DFT-r2SCAN gives orthorhombic Sc₅Ir₆Zn (space group Immm, #71) an average Bader volume of Sc of 9.2 Å3, an average Bader volume of Ir of 22.4 Å3 and an average Bader volume of Zn of 11.4 Å3. r2SCAN+rVV10 predicts that Rb6Sn3Cl14 (space group P3) has an average Bader volume of Rb of 28.1 Å3, an average Bader volume of Sn of 24.3 Å3 and an average Bader volume of Cl of 36.3 Å3. r2SCAN+rVV10 gives 2H-CrSe₂ an average Bader volume of Cr of 10.1 Å3 and an average Bader volume of Se of 25.4 Å3. DFT-r2SCAN gives cubic IrPtCuGa (space group F4̄3m, #216) an average Bader volume of Ir of 17.4 Å3, an average Bader volume of Pt of 17.3 Å3, an average Bader volume of Cu of 9.7 Å3 and an average Bader volume of Ga of 9.8 Å3. DFT-r2SCAN predicts that tetragonal Sc₂TiZnC (space group P4/mmm, #123) has an average Bader volume of Sc of 11.6 Å3, an average Bader volume of Ti of 13.3 Å3, an average Bader volume of Zn of 31.0 Å3 and an average Bader volume of C of 16.3 Å3. DFT-r2SCAN gives monoclinic Sr₆Au₃N (space group P2₁/c, #14) an average Bader volume of Sr of 23.2 Å3, an average Bader volume of Au of 50.5 Å3 and an average Bader volume of N of 23.1 Å3. DFT-r2SCAN predicts that orthorhombic Y₆AlSi₂ (space group Immm, #71) has an average Bader volume of Y of 21.9 Å3, an average Bader volume of Al of 42.9 Å3 and an average Bader volume of Si of 30.2 Å3. DFT-r2SCAN gives rhombohedral Cu₆Au (space group R3̄m, #166) an average Bader volume of Cu of 11.5 Å3 and an average Bader volume of Au of 18.1 Å3. r2SCAN+rVV10 predicts that hexagonal NaCdBi (space group P6₃mc, #186) has an average Bader volume of Na of 10.1 Å3, an average Bader volume of Cd of 27.7 Å3 and an average Bader volume of Bi of 44.6 Å3. r2SCAN+rVV10 gives orthorhombic Sr₁₁AlSb₉ (space group Iba2, #45) an average Bader volume of Sr of 21.5 Å3, an average Bader volume of Al of 14.0 Å3 and an average Bader volume of Sb of 51.1 Å3. r2SCAN+U predicts that Sc2GaVO6 (space group R3) has an average Bader volume of Sc of 8.5 Å3, an average Bader volume of Ga of 7.2 Å3, an average Bader volume of V of 8.0 Å3 and an average Bader volume of O of 12.5 Å3. DFT-r2SCAN gives YCuAuGe2 (space group I-4m2) an average Bader volume of Y of 16.2 Å3, an average Bader volume of Cu of 14.1 Å3, an average Bader volume of Au of 22.4 Å3 and an average Bader volume of Ge of 19.1 Å3. r2SCAN+rVV10 gives orthorhombic Sr₂ZnHfSe₅ (space group Cmc2₁, #36) an average Bader volume of Sr of 19.0 Å3, an average Bader volume of Zn of 14.1 Å3, an average Bader volume of Hf of 13.5 Å3 and an average Bader volume of Se of 32.5 Å3. DFT-r2SCAN predicts that orthorhombic Y₃Pd₄As₄ (space group Immm, #71) has an average Bader volume of Y of 15.1 Å3, an average Bader volume of Pd of 18.5 Å3 and an average Bader volume of As of 21.8 Å3. DFT-r2SCAN gives monoclinic LuAg(SO₄)₂ (space group P2₁/m, #11) an average Bader volume of Ag of 20.9 Å3, an average Bader volume of Lu of 11.7 Å3, an average Bader volume of S of 3.4 Å3 and an average Bader volume of O of 14.8 Å3. r2SCAN+rVV10 predicts that monoclinic Fr₄CuSb₂Cl₁₂ (space group C2/m, #12) has an average Bader volume of Fr of 40.3 Å3, an average Bader volume of Cu of 11.3 Å3, an average Bader volume of Sb of 18.0 Å3 and an average Bader volume of Cl of 30.7 Å3.